Computed values

We ran DFT-r2SCAN on an O atom (bonded to 2 In and 1 Ga; 3.93 Å from the defect) at an O vacancy (charge 0; the missing O was bonded to 2 Ga and 1 Zn; nearest metals Zn at 1.5 Å, Ga at 1.5 Å, Ga at 2.6 Å, In at 3.3 Å and In at 3.8 Å) in amorphous InGaZnO4 of low density (5.24 g/cm³) (remark: such values missed their lab check; a learned potential made the glass; includes a lasting rearrangement of the glass) and found that its quadrupole coupling C_Q of ¹⁷O is 5.58 MHz and its field-gradient asymmetry η is 0.46.